Calculated properties

At the DFT-r2SCAN level, hexagonal GdRh$_3$Si$_2$ (P6/mmm, No. 191) shows an absorption of a small sphere in water (400 to 700 nm) of 20 μm²/μm³ and an absorption of a small sphere in water (700 to 1350 nm) of 3.6 μm²/μm³.
According to DFT-r2SCAN, monoclinic Sc$_6$Ge$_2$SiSe$_3$ (C2/m, No. 12) has an absorption of a small sphere in water (400 to 700 nm) of 17 μm²/μm³ and an absorption of a small sphere in water (700 to 1350 nm) of 5.5 μm²/μm³.
According to DFT-r2SCAN, Ti4C3N (R-3m) has an absorption of a small sphere in water (400 to 700 nm) of 9.9 μm²/μm³ and an absorption of a small sphere in water (700 to 1350 nm) of 9.4 μm²/μm³.
At the DFT-r2SCAN level, tetragonal CaRh$_2$Cu$_4$ (I4/mmm, No. 139) shows an absorption of a small sphere in water (400 to 700 nm) of 17 μm²/μm³ and an absorption of a small sphere in water (700 to 1350 nm) of 5.7 μm²/μm³.
At the r2SCAN+rVV10 level, monoclinic Au$_2$Bi$_3$ (P2$_1$/m, No. 11) shows an absorption of a small sphere in water (400 to 700 nm) of 14 μm²/μm³ and an absorption of a small sphere in water (700 to 1350 nm) of 2.9 μm²/μm³.
According to r2SCAN+rVV10, AgPd2Te4 (P2/m) has an absorption of a small sphere in water (400 to 700 nm) of 23 μm²/μm³ and an absorption of a small sphere in water (700 to 1350 nm) of 4.1 μm²/μm³.
At the DFT-r2SCAN level, tetragonal Pd$_5$AlGe (P4/mmm, No. 123) shows an absorption of a small sphere in water (400 to 700 nm) of 16 μm²/μm³ and an absorption of a small sphere in water (700 to 1350 nm) of 4.4 μm²/μm³.
At the DFT-r2SCAN level, monoclinic PdCu$_3$Al$_2$ (C2/m, No. 12) shows an absorption of a small sphere in water (400 to 700 nm) of 22 μm²/μm³ and an absorption of a small sphere in water (700 to 1350 nm) of 3.0 μm²/μm³.